DFT results

compound & system & functional & Einstein frequency along the stiffest axis (all other atoms fixed) [cm^-1] \\
\hline
4H-carborundum & complex formed by vanadium replacing Si and P replacing C, 4H polytype, charge +1, Cs but nearly C3v symmetry, atom: the defect's P, with 3 Si and 1 V as neighbours & PBEsol at r2SCAN's lattice & 432 \\